First-principles data

Calculations on lanthanum substituting for hafnium paired with tantalum substituting for hafnium in ferroelectric orthorhombic hafnium(IV) oxide (charge -1, spin 1/2, about C1 symmetry, nucleus: O with 2 Hf at 2.06 to 2.16 Å, 1 Ta at 2.17 Å and 1 La at 2.89 Å, 2.17 Å from the atom with the most spin) with r2SCAN on HSE06 geometries (remark: the electron may be partly the host's own) yield an electric quadrupole interaction constant eQV_zz/h of O-17 of 1.33 MHz and a spin-up minus spin-down electron count in the atom's Voronoi cell of 0.046 electrons.
With r2SCAN on HSE06 geometries, we obtain for nitrogen substituting for oxygen paired with niobium substituting for zirconium in monoclinic zirconium(IV) oxide [P2<sub>1</sub>/c] (charge -1, spin 1/2, on the O site with 4 Zr at a mean 2.21 Å, about C1 symmetry, nucleus: O with 2 Zr at 2.03 to 2.07 Å and 1 Nb at 2.12 Å, 2.12 Å from the atom with the most spin) an electric quadrupole interaction constant eQV_zz/h of O-17 of 0.93 MHz and a spin-up minus spin-down electron count in the atom's Voronoi cell of 0.019 electrons.